Calculated properties

formula & space group & system & experiment & theory & remark & result \\
\hline
Hf3C2N & Immm & - & - & PET-OMAD-S (machine-learned potential) & - & incompressibility 243 GPa \\
Ag2Cl5Na3 (100) & C2/m, #12 & 22.9 Å film & - & DFT (PBE) & - & calculated direct band gap 2.361 eV \\
Ir7Sc4Si6 & Im-3m, #229 & Zr-for-Sc substitution (Zr_Sc), 1 in 8 & - & PET-OMAD-S (machine-learned potential) & - & substitution energy 0.08 eV \\
LaN & Fm-3m, #225 & - & - & HSE06 hybrid DFT & - & calculated band-gap energy 0.52 eV \\
PtPdSi2 & P4mm & - & - & DFT (PBE) & - & density of states within about 0.4 eV of the Fermi energy 0.225 states/eV per atom \\
wurtzite SeZn (10-10) & P63mc, #186 & 3.4 Å film & SeZn (cubic, F-43m): electron affinity 4.09 eV & HSE06@PBE & - & CBM depth below vacuum 3.09 eV \\
Ga3PSb2 & Cm, #8 & - & - & DFT (PBEsol) & - & atomic volume 25.4 Å^3/atom \\
HfWO5 & Pmm2 & N substituting for O (site 6 of 6), 5% N & - & B3LYP & - & calculated largest energy gap near the Fermi level 1.094 eV; calculated E_gap (HOMO-LUMO) 1.094 eV; total magnetization of the cell 1.002 Bohr magnetons; largest atomic spin magnetic moment 0.562 Bohr magnetons \\
NbS3TeW & - & 2D sheet & - & DFT (PBEsol) & - & mean nearest-neighbor separation 2.467 Å; vertical distance between the top and bottom atoms 3.604 Å; cell length a 3.201 Å; lattice parameter b 5.747 Å; mean separation ⟨d⟩ between sulfur and its 3 closest neighbors 2.418 Å; mean separation ⟨d⟩ between tellurium and its 3 closest neighbors 2.808 Å \\
NiPt (11-20) & R-3m, #166 & 6.8 Å film & - & MACE-MPA-0 (machine-learned potential) & - & E_surf 2.01 J/m2 \\
BiSb3Te6 & Pm, #6 & - & Bi0.5Sb1.5Te3 (alloy, R-3m): bulk modulus 43.7 GPa (initial sample before powdering, 4 mass% excess Te, ultrasonic) & PET-OMat-S+D3(BJ) (machine-learned potential) & - & incompressibility 30 GPa \\
OTl2 & - & 2D sheet & - & DFT-LDA & - & calculated largest energy gap near the Fermi level 0.825 eV; calculated E_gap (HOMO-LUMO) 0.825 eV \\
Cs2HgO2 & I4/mmm & (110) surface, 6.4 Å film & - & DFT (PBE) & - & E_surf 0.09 J/m2 \\
ordered Mg0.25Cd0.75S & P-43m, #215 & P-for-S substitution (P_S), 1 in 16 & - & DFT (PBE) & - & calculated largest energy gap near the Fermi level 1.323 eV; calculated E_gap (HOMO-LUMO) 0.000 eV \\
L10 FeNi (110) & P4/mmm, #123 & 7.0 Å film & - & MACE-MPA-0 (machine-learned potential) & - & E_surf 2.57 J/m2 \\
AuYZn4 & P6/mmm, #191 & - & - & PET-OMAD-S (machine-learned potential) & - & ΔE_f -0.37 eV/atom \\
ordered W0.5Mo0.5GeSi (100) & C2/m, #12 & 8.0 Å film & - & DFT (PBEsol) & - & mean nearest-neighbor separation 2.575 Å; z_max − z_min of the slab's atomic positions 6.775 Å; minimum interatomic distance 2.512 Å \\
paraelectric ISSb & - & Sn-for-Sb substitution (Sn_Sb), 1 in 8 & - & r2SCAN+D3(BJ) & - & cell length a 8.663 Å; lattice parameter b 4.061 Å; unit-cell parameter c 10.31 Å; average nearest-neighbor distance at the 3-coordinate dopant site 2.637 Å; change in average atomic volume 0.279 % \\
Mo3NbSe8 & Imm2, #44 & Bi-for-Mo substitution (Bi_Mo) (site 2 of 2), 1 in 6 & - & optB88-vdW & doubtful: it includes the strain energy of another functional's geometry & substitution energy 3.87 eV \\
Rh & Fm-3m & - & - & DFT-LDA & - & density of states within about 0.4 eV of the Fermi energy 1.300 states/eV per atom \\
In2NSb & R3m & - & - & PBEsol+D3(BJ) & - & calculated band-gap energy 0.00 eV \\
ordered Si0.5Ge0.125Sn0.375 & Pm, #6 & - & - & AM05 & - & atomic volume 25.9 Å^3/atom \\
Mg5O6Zn & C2/m, #12 & Cu-for-Mg substitution (Cu_Mg) (site 2 of 3), 20% Cu & - & HSE06 hybrid DFT & - & calculated E_gap (HOMO-LUMO) 2.572 eV; total magnetization of the cell 1 Bohr magnetons; largest atomic spin magnetic moment 0.739 Bohr magnetons \\
ordered FeS0.5Se0.5 & P4mm, #99 & 2D sheet, 1 layer & - & DFT-LDA & doubtful & work function Φ 4.60 eV \\
Pd4Se & P-421c, #114 & - & - & DFT (PBEsol) & - & ΔE_f -0.17 eV/atom \\
BScSe3 & I-4m2, #119 & Si-for-B substitution (Si_B), under -1.5% of biaxial strain in the (001) plane (on the ordered crystal's own axes), 1 in 5 & - & DFT (PBE) & - & cell length a 3.570 Å; unit-cell parameter c 16.26 Å; average nearest-neighbor distance at the 4-coordinate dopant site 2.366 Å; change in average atomic volume 2.402 % \\
HfSeSi (100) & P4/nmm, #129 & 7.1 Å film & - & r2SCAN meta-GGA & doubtful: it includes the strain energy of another functional's geometry & E_surf 1.75 J/m2 \\
ordered Sn0.5Si0.5O2 (010) & Cmmm, #65 & 12.8 Å film & - & rigid-ion Morse (force field) & - & E_surf 1.94 J/m2 \\
MoVS2Te2 & P3m1 & neutral V-on-Mo antisite, 24-atom cell, from the pure elements & - & PBE+D3(BJ) & - & E_form -0.01 eV \\
Si2W & - & (001)-oriented film, about 8 Å thick, with As for the outermost Si & - & r2SCAN meta-GGA & - & density of states within about 0.2 eV of the Fermi energy 0.709 states/eV per atom \\
hexagonal CdH2O2 & - & 2D sheet, 1 layer & - & r2SCAN+rVV10 & - & VBM depth below vacuum 4.64 eV \\
CCrHf2N2 (11-20) & P3m1, #156 & 7.9 Å film & - & DFT (PBEsol) & - & E_surf 3.11 J/m2 \\